Simulation summary

| Formula | Case | Method | Remark | Result |
|---|---|---|---|---|
| hydrogen-terminated germanium (111) with one Ge-H bond per top-layer atom | etch step (*Ge)SiH(OH)2 + HF(g) + H2O(g) → *GeH + H2O(g) + SiHF(OH)2(g) (HF breaking the last Si-Ge back bond, with H2O as the proton's relay), 1.25 nm² cell | r2SCAN+rVV10 | its k-points omit Γ, so the gap may be too wide | HOMO level of the slab before the etch step (E<sub>vac</sub> = 0) -5.02 eV; energy of the lowest unoccupied state of the initial slab, referenced to vacuum -3.53 eV; vacuum-aligned highest occupied level of the product slab, free of gaseous products -4.69 eV; E<sub>LUMO</sub> − E<sub>vac</sub> of the slab (after the step, any gaseous product desorbed) -3.20 eV |
| Si0.5Ge0.5(100)-(2×1), with one F on each dimer atom | etch step (*Si)SiF3 + *Ge-F → *Si-*Ge + SiF4(g), where the two that stay were already bonded before the step (SiF4 leaving, with a neighbour's F; once the site has reacted with 2 F2), at the Si that starts bonded to F at 1.56, F at 1.58, F at 1.60 and Si at 2.33 Å, whose 2.33 Å bond breaks, 1.22 nm² cell | r2SCAN+rVV10 | its k-points omit Γ, so the gap may be too wide; one random arrangement of the alloy | HOMO level of the slab before the etch step (E<sub>vac</sub> = 0) -7.15 eV; energy of the lowest unoccupied state of the initial slab, referenced to vacuum -5.50 eV |
| (101)-oriented alpha-cristobalite SiO<sub>2</sub> with a silanol number of 4.9 OH/nm2 (all single silanols) | reaction O-H* + SnMe(NMe2)3 → O-SnMe(NMe2)2* + HNMe2 (first ligand exchange), 1.63 nm² cell | r2SCAN+rVV10 | - | E<sub>HOMO</sub> (slab, vs. vacuum, before reaction) -8.31 eV; E<sub>LUMO</sub> of the slab vs. vacuum (before the step) -1.60 eV; change in the supercell dipole moment along the outward surface normal from the pre-reaction surface to the TS 0.70 e Å |
| β-Si3N4(0001) with 6.0 NH2 and 6.0 NH per nm² | reaction N-H* + SnCl4 → N-SnCl3* + HCl (first ligand exchange), 1.50 nm² cell | r2SCAN+rVV10 | - | E<sub>HOMO</sub> (slab, vs. vacuum, before reaction) -4.24 eV; E<sub>LUMO</sub> of the slab vs. vacuum (before the step) -0.54 eV; vacuum-aligned highest occupied eigenvalue of the slab in the final state without any gas-phase product -5.01 eV; vacuum-referenced LUMO level of the slab after the step and desorption of any gaseous product -3.10 eV |
| hydroxylated α-Al2O3(0001), with 15.3 bridging OH per nm² | reaction O-H* + Al(iPr)3 → O-Al(iPr)2* + C3H8 (first ligand exchange), 1.37 nm² cell | r2SCAN+rVV10 | - | E<sub>HOMO</sub> (slab, vs. vacuum, before reaction) -5.57 eV; E<sub>LUMO</sub> of the slab vs. vacuum (before the step) -0.60 eV; vacuum-aligned highest occupied eigenvalue of the slab in the final state without any gas-phase product -5.21 eV; vacuum-referenced LUMO level of the slab after the step and desorption of any gaseous product -1.05 eV |
| hydroxylated monoclinic HfO2(001), with 7.6 bridging OH per nm² | reaction O-H* + (O)2Zr(C5H5)(NMe2)* → (O)3Zr(C5H5)* + HNMe2 (later ligand exchange; following O-H* + ZrCp(NMe2)3 → O-Zr(C5H5)(NMe2)2* + HNMe2 and then O-H* + O-Zr(C5H5)(NMe2)2* → (O)2Zr(C5H5)(NMe2)* + HNMe2; the grafted Zr is bonded to three O of the surface), 1.06 nm² cell | r2SCAN+rVV10 | - | E<sub>HOMO</sub> (slab, vs. vacuum, before reaction) -5.62 eV; E<sub>LUMO</sub> of the slab vs. vacuum (before the step) -2.01 eV; change in the supercell dipole moment along the outward surface normal from the pre-reaction surface to the TS -0.06 e Å; Hirshfeld (stockholder) charge of the reacting Hf atom in the transition structure 0.90 e |